Computed values

| Formula | Space group | System | Functional | Energy of substitution [eV] |
|---|---|---|---|---|
| hexagonal Sc$_{3}$AlN$_{2}$ | P6$_{3}$/mmc | substitutional As on the N site, 1-in-16 replacement | r²SCAN | 4.2 |